PBEsol predicts that a neutral C vacancy (site 1 of 3) in a sheet of PbSi₃C₃Sn (32-atom cell) has a height between the outermost atoms of 10.75 Å, a mean outward shift of the defect site's first shell of neighbours of 0.112 Å and a largest shift of a host atom of 0.207 Å.
PBE predicts that a neutral Se vacancy in a sheet of platinum diselenide (PtSe₂) (36-atom cell) has a height between the outermost atoms of 2.651 Å, a mean outward shift of the defect site's first shell of neighbours of -0.011 Å and a largest shift of a host atom of 0.067 Å.
PBEsol gives I-site S in a sheet of LuTlPI (25% S) a height between the outermost atoms of 5.170 Å, a mean distance from the doped site to its 3 nearest neighbours of 2.586 Å and a change in area per atom of -0.574 %.
PBEsol gives a neutral Se vacancy in a sheet of ordered GeS₀.₅Se₀.₅ (32-atom cell) a height between the outermost atoms of 2.538 Å, a mean outward shift of the defect site's first shell of neighbours of -0.410 Å and a largest shift of a host atom of 0.613 Å.
LDA gives a neutral Se-on-Te antisite (next to 2 Bi and 4 Sb) in a sheet of BiSbSe2Te (20-atom cell) a height between the outermost atoms of 7.146 Å, a mean outward shift of the defect site's first shell of neighbours of -0.084 Å and a largest shift of a host atom of 0.138 Å.
PBE predicts that S-site Sb in a sheet of indium monosulfide (InS) (12.5% Sb) has a height between the outermost atoms of 5.602 Å, a mean distance from the doped site to its 3 nearest neighbours of 2.795 Å and a change in area per atom of 4.301 %.
PBEsol gives a neutral Sn vacancy in a sheet of Sn₂GeSe₆ (27-atom cell) a height between the outermost atoms of 4.005 Å, a mean outward shift of the defect site's first shell of neighbours of 0.232 Å and a largest shift of a host atom of 1.126 Å.
PBEsol gives I-site S in a sheet of cadmium(II) iodide (CdI₂) (under +1% of biaxial strain in its plane, 4.17% S) a height between the outermost atoms of 3.494 Å, a mean distance from the doped site to its 3 nearest neighbours of 2.583 Å and a change in area per atom of 0.000 %.
r2SCAN gives a neutral Bi-on-Se antisite (site 2 of 4) in a sheet of BiSb3Se4Te2 (20-atom cell) a height between the outermost atoms of 7.705 Å, a mean outward shift of the defect site's first shell of neighbours of -0.022 Å and a largest shift of a host atom of 0.260 Å.
r2SCAN predicts that Se-site Cl in a sheet of MoSSe (8.33% Cl) has a height between the outermost atoms of 3.335 Å and a change in area per atom of 0.497 %.
PBEsol predicts that a (11-20) film of PdAu (about 8 Å thick, with Cu for the outermost Au) (remark: doubtful) has a height between the outermost atoms of 6.588 Å and a distance from a replaced site to the nearest atom of the rest of the film of 2.543 Å.
PBEsol predicts that a (110) film of HfRu (about 11 Å thick, with Li for the outermost Hf) (remark: doubtful) has a height between the outermost atoms of 8.826 Å and a distance from a replaced site to the nearest atom of the rest of the film of 2.721 Å.